Simulation summary

Compound  Symmetry  Case  Functional  Result
Ba2MnIrO6  Fm-3m  193Ir Mössbauer spectrum  r2SCAN  chemical isomer shift of Ir relative to iridium metal 0.59 mm/s; Ir quadrupole splitting 0.00 mm/s
NbIr2Si  Cmcm, orthorhombic  Ir-193 Moessbauer spectrometry  r2SCAN  chemical isomer shift of Ir relative to iridium metal 0.26 mm/s
IrLaBN  P4/nmm, tetragonal  Ir-193 Moessbauer spectrometry  r2SCAN  chemical isomer shift of Ir relative to iridium metal 0.70 mm/s
IrPSe  Pca21  193Ir Mössbauer spectrum  r2SCAN  chemical isomer shift of Ir relative to iridium metal -0.04 mm/s